Computed values

vapor-phase oxidative addition reaction between Rh(acac)(CO) and HBr yielding RhH(acac)Br(CO), acac: acetylacetonate
functional: ωB97X-D3(BJ)
Hirshfeld charge of Rh in the first reactant: 0.26 e
Br–H bond length (reacting bond, second reactant): 1.42 angstrom
Mayer bond order (MBO) of the reactive Br–H bond in the second reactant: 0.99
bromine partial charge in reactant 2 (Hirshfeld scheme): -0.10 e